Calculations on ordered Ta₀.₅Nb₀.₅I₃Br (C2, monoclinic) with HSE06+D3 yield an energy of mixing from TaI3Br and NbI3Br in the C2/m structure of -3.198 meV/atom.